Computed values

Within vdW-DF-cx, Ca₆SO₂Cl₆ (No. 162) is found to have a volume of 22 Å³/atom.

Within r²SCAN, SrZrN₂ (No. 122) (under an applied pressure of 6 GPa) is found to have a volume of 17 Å³/atom.

NaScRuH₆ (No. 216) was studied in SevenNet-0 (machine-learned potential), where its volume equals 9 Å³/atom.

Na₂InGaSe₄ (No. 82) was studied in PBEsol, where its volume equals 28 Å³/atom.